Compound & Space group & System & Theory & Remark & Result \\
\hline
As4W5(110) slab & I4/m & t_film = 6.8 Å & optPBE-vdW & - & calculated bandgap energy 0.00 eV \\
As3In5N2 & Cm & - & DFT (LDA) & - & density of states within about 0.4 eV of the Fermi energy 0.068 states/eV per atom \\
Zr2NbSi2 & P4/mbm & - & DFT-PBEsol & - & density of states within about 0.2 eV of the Fermi energy 0.424 states/eV per atom; Hill-averaged shear modulus GH 111.2 GPa; Hill-averaged Young's modulus 271.6 GPa; elastic stiffness coefficient c11 322.0 GPa; elastic stiffness coefficient c12 89.37 GPa; elastic stiffness coefficient c13 101.5 GPa \\
Na2Li2SrP2 & R-3m & neutral P vacancy, 49-atom cell & DFT-PBEsol & doubtful & total magnetization of the cell 0.250 Bohr magnetons; maximum site-projected spin moment 0.006 Bohr magnetons \\
Ca2MnAlO5 & Cm & - & PBEsol+DMFT & - & highest long-lived on-site d-electron moment in the paramagnetic (PM) phase 3.871 Bohr magnetons; highest instantaneous on-site magnetic moment of the d electrons 3.955 Bohr magnetons \\
PtCu2Al & C2/m & - & DFT-PBEsol & - & lowest zone-center optical phonon frequency (negative if imaginary) 65.74 cm^-1 \\
Al5Cu2Ir2Ni(010) slab & Amm2 & t_film = 8.3 Å & DFT-HSE06 & doubtful: it includes the strain energy of another functional's geometry & E_surf 1.48 J m⁻² \\
Ba4Sr3CaTe8 & R-3m & - & DFT-r2SCAN & - & volume per atom 40.2 Å³/atom \\
Mg3MnO4 & Cmmm & neutral Mg vacancy (site 2 of 2), 32-atom cell & HISS & - & calculated highest occupied to lowest unoccupied eigenvalue gap 3.020 eV; total magnetization of the cell 0.000 Bohr magnetons; maximum site-projected spin moment 4.362 Bohr magnetons \\
Al2C2NTi5 & R-3m & neutral Al monovacancy, pure-element reservoirs, 40-atom supercell & SevenNet-0 (machine-learned potential) & - & formation energy E_f 2.22 eV \\
Sc2Ag3Ga2 & Cmmm & - & MACE-MPA-0 (machine-learned potential) & - & Hill-averaged shear modulus GH 31.62 GPa; Hill-averaged Young's modulus 83.09 GPa; isotropic Poisson ratio (VRH) 0.314; aggregate compressional wave velocity VP 4.064 km/s; speed of sound (shear waves, polycrystal) 2.116 km/s; Debye temperature from elastic constants 266.2 K \\
Al5Ba5In & P-6m2 & Cd on the Al site (4-fold site), on 1 of 15 sublattice sites & DFT-HSE06 & doubtful: the cells may differ in a second way, such as a distortion that only some of them made, so their differences needn't come from the stated change & density of states within about 0.4 eV of the Fermi energy 0.534 states/eV per atom \\